{"formula": "Nb4Mo", "sg": "I4/m", "case": "-1% biaxial strain in the (001) plane", "xc": "r²SCAN", "strain normal to the (001) plane [%]": 1.161}
{"formula": "Zn2SiO4 (zinc silicate)", "sg": "No. 74", "xc": "SevenNet-l3i5+D3(BJ) (machine-learned potential)", "remark": "without LO-TO splitting", "top optical phonon [cm-1]": 736}
{"formula": "Cu5S2SeTe2", "sg": "No. 160", "xc": "PET-OMat-S (machine-learned potential)", "lowest optical phonon at the zone centre (negative if imaginary) [cm⁻¹]": 27.47}
{"formula": "Cd2HgMgO4", "sg": "No. 65", "xc": "r²SCAN", "highest zone-centre vibration of the computed cell [cm⁻¹]": 484.4}
{"formula": "Mo3Ti", "sg": "No. 225", "xc": "PET-OMAD-S (machine-learned potential)", "energy relative to the Immm structure [meV/atom]": 23.20}
{"formula": "CeCuGe", "sg": "No. 194", "case": "under biaxial strain of -1.6% in the (0001) plane", "xc": "GGA-PBEsol", "strain normal to the (0001) plane [%]": 2.580}
{"formula": "B2FeNi2Pt", "sg": "No. 42", "xc": "r²SCAN", "density of states within about 0.4 eV of the Fermi level [states/eV per atom]": 0.637, "spin polarisation near the Fermi level [%]": -29.30, "highest zone-centre vibration of the computed cell [cm⁻¹]": 547.5, "largest spin moment on one atom [μB]": 2.672}
{"formula": "TiWVC3", "sg": "P3m1", "case": "+1% biaxial strain in the (10-10) plane", "xc": "HSE12s", "volume [Å³/atom]": 9.7}